PET-MAD-S 1.6 (machine-learned potential) predicts that SbAlPAs (P-4m2) has a lowest optical-branch frequency at the BZ center (negative for an imaginary mode) of -91.91 1/cm.

vdW-DF-C09 predicts that SrZn<sub>3</sub>O<sub>4</sub> (Pm-3m, #221) has a lowest optical-branch frequency at the BZ center (negative for an imaginary mode) of -200.8 1/cm.

GGA-PBEsol gives BaMgSe<sub>2</sub>O<sub>6</sub> (R-3, #148) a lowest optical-branch frequency at the BZ center (negative for an imaginary mode) of 59.50 1/cm, a relative permittivity ε<sub>r</sub> (electronic contribution, averaged over directions) of 3.491, an isotropically averaged refractive index n(λ → ∞) of 1.868 and a birefringence (n<sub>e</sub> − n<sub>o</sub>) of -0.144.

GGA-PBEsol predicts that Ti<sub>4</sub>N<sub>3</sub> (Cmmm, #65) (uniaxial strain ∥ [010]: -0.75%) has a lowest optical-branch frequency at the BZ center (negative for an imaginary mode) of 230.1 1/cm.

GFN1-xTB (tight binding) gives Sn3Ge8Si (P3m1) (+4.5% shear strain between [11-20] and [0001]) a lowest optical-branch frequency at the BZ center (negative for an imaginary mode) of 24.43 1/cm.

GGA-PBEsol predicts that Rb2NaInF6 (I4/m) (+3.6% biaxial strain in the (110) plane, other dimensions held) (remark: doubtful: the cell may not be fully relaxed) has a lowest optical-branch frequency at the BZ center (negative for an imaginary mode) of 11.64 1/cm.

r²SCAN predicts that CsNa<sub>2</sub>ScP<sub>2</sub>O<sub>8</sub> (P-3m1, #164) has a lowest optical-branch frequency at the BZ center (negative for an imaginary mode) of -139.2 1/cm.

HSE gives Nb<sub>5</sub>Ag (P4/mmm, #123) a lowest optical-branch frequency at the BZ center (negative for an imaginary mode) of 49.17 1/cm.

r²SCAN gives Sr<sub>2</sub>NiCuSb<sub>2</sub> (P-6m2, #187) (-1.2% (0001) biaxial strain) a lowest optical-branch frequency at the BZ center (negative for an imaginary mode) of 63.08 1/cm.

GGA-PBEsol predicts that SnO (tin monoxide) (P2<sub>1</sub>3, #198) has a lowest optical-branch frequency at the BZ center (negative for an imaginary mode) of 81.87 1/cm, an average lattice thermal conductivity at 300 K of 4.768 W/m·K and a Tr(κ<sub>L</sub>)/3 at 300 K with zero isotopic mass variance of 4.852 W/m·K.

GGA-PBEsol gives InGa<sub>5</sub>P<sub>3</sub>Bi<sub>3</sub> (P3m1, #156) a lowest optical-branch frequency at the BZ center (negative for an imaginary mode) of 15.96 1/cm.

r²SCAN predicts that Rb2Li2ZnCdSe4 (C222) has a lowest optical-branch frequency at the BZ center (negative for an imaginary mode) of 52.54 1/cm, a relative permittivity ε<sub>r</sub> (electronic contribution, averaged over directions) of 4.613 and an isotropically averaged refractive index n(λ → ∞) of 2.148.

PET-OMAD-S (machine-learned potential) predicts that ordered Hg<sub>0.5</sub>Zn<sub>0.5</sub>Se (P6<sub>3</sub>mc, #186) has a lowest optical-branch frequency at the BZ center (negative for an imaginary mode) of 23.37 1/cm, an average lattice thermal conductivity at 300 K of 1.373 W/m·K, a κ<sub>ph</sub>(300 K) perpendicular to the c axis of 1.557 W/m·K, a κ<sub>L</sub>,c(300 K) of 1.005 W/m·K and a Tr(κ<sub>L</sub>)/3 at 300 K with zero isotopic mass variance of 1.385 W/m·K.

HSE12s gives NiAs-type AuSn (uniaxial strain ∥ [11-20]: +1%) a lowest optical-branch frequency at the BZ center (negative for an imaginary mode) of 48.79 1/cm.

HSE predicts that NiCuAg3 (Cm) has a lowest optical-branch frequency at the BZ center (negative for an imaginary mode) of 95.53 1/cm.

r²SCAN gives PdCuNiSn<sub>2</sub> (P3m1, #156) a lowest optical-branch frequency at the BZ center (negative for an imaginary mode) of 83.54 1/cm.

GGA-PBEsol predicts that SiC (P3m1) (-1.5% biaxial strain in the (11-20) plane) has a lowest optical-branch frequency at the BZ center (negative for an imaginary mode) of 161.9 1/cm.

GGA-PBEsol gives ordered Mg<sub>0.5</sub>Zn<sub>0.5</sub>Te (I-42d, #122) (+1% (110) biaxial strain) a lowest optical-branch frequency at the BZ center (negative for an imaginary mode) of 51.79 1/cm.

GGA-PBEsol gives Au<sub>2</sub>CuSbSe<sub>4</sub> (I-42m, #121) a lowest optical-branch frequency at the BZ center (negative for an imaginary mode) of 25.79 1/cm.

SevenNet-0+D3(BJ) (machine-learned potential) predicts that ZnAlAsSe (R3m, #160) has a lowest optical-branch frequency at the BZ center (negative for an imaginary mode) of 66.75 1/cm.

r²SCAN predicts that Ta2Co (I4/mcm) (+1% biaxial strain in the (110) plane) has a lowest optical-branch frequency at the BZ center (negative for an imaginary mode) of 90.47 1/cm.

HSE gives TaRhRuCu (F-43m) a lowest optical-branch frequency at the BZ center (negative for an imaginary mode) of 152.8 1/cm.

GGA-PBEsol gives YCoAl<sub>5</sub> (P4/mmm, #123) (uniaxial strain ∥ [100]: +1%) a lowest optical-branch frequency at the BZ center (negative for an imaginary mode) of 156.8 1/cm.

GGA-PBEsol predicts that K<sub>2</sub>HfF<sub>4</sub>BrCl (Cm, #8) has a lowest optical-branch frequency at the BZ center (negative for an imaginary mode) of 35.45 1/cm, a relative permittivity ε<sub>r</sub> (electronic contribution, averaged over directions) of 2.482 and an isotropically averaged refractive index n(λ → ∞) of 1.575.

GGA-PBEsol gives ordered Mo<sub>0.5</sub>W<sub>0.5</sub>Si<sub>2</sub> (Cmmm, #65) (constrained to the MoWGe<sub>4</sub> lattice) a lowest optical-branch frequency at the BZ center (negative for an imaginary mode) of 136.7 1/cm.

SevenNet-0 (machine-learned potential) predicts that MnGaSi (I4/mmm, #139) has a lowest optical-branch frequency at the BZ center (negative for an imaginary mode) of 66.50 1/cm.

GGA-PBEsol predicts that ordered Ge<sub>0.1</sub>Si<sub>0.9</sub> (R3m, #160) has a lowest optical-branch frequency at the BZ center (negative for an imaginary mode) of 68.46 1/cm, an average lattice thermal conductivity at 300 K of 60.39 W/m·K, a κ<sub>ph</sub>(300 K) perpendicular to the c axis of 71.18 W/m·K, a κ<sub>L</sub>,c(300 K) of 38.83 W/m·K and a Tr(κ<sub>L</sub>)/3 at 300 K with zero isotopic mass variance of 65.47 W/m·K. Experimentally, Ge0.1Si0.9 (alloy, Fd-3m) has a thermal conductivity of 10 W/(m K) (323 K, approximate value, thin film).

r²SCAN predicts that ordered Mg<sub>0.25</sub>Zn<sub>0.75</sub>F<sub>2</sub> (Immm, #71) has a lowest optical-branch frequency at the BZ center (negative for an imaginary mode) of 65.26 1/cm, a relative permittivity ε<sub>r</sub> (electronic contribution, averaged over directions) of 2.289 and an isotropically averaged refractive index n(λ → ∞) of 1.513.

vdW-DF-cx predicts that 2H-tungsten ditelluride (uniaxial strain ∥ [0001]: -1.6%) has a lowest optical-branch frequency at the BZ center (negative for an imaginary mode) of 21.60 1/cm.

MACE-MPA-0 (machine-learned potential) gives Zr5NbC2N4 (Amm2) a lowest optical-branch frequency at the BZ center (negative for an imaginary mode) of 125.5 1/cm.

r2SCAN+rVV10 gives rock-salt lead selenide (Fm-3m, #225) (-1% (110) biaxial strain) a lowest optical-branch frequency at the BZ center (negative for an imaginary mode) of 41.99 1/cm.

GGA-PBEsol predicts that ordered Zr<sub>0.5</sub>Ti<sub>0.5</sub>VSi (P4mm, #99) has a lowest optical-branch frequency at the BZ center (negative for an imaginary mode) of 155.1 1/cm.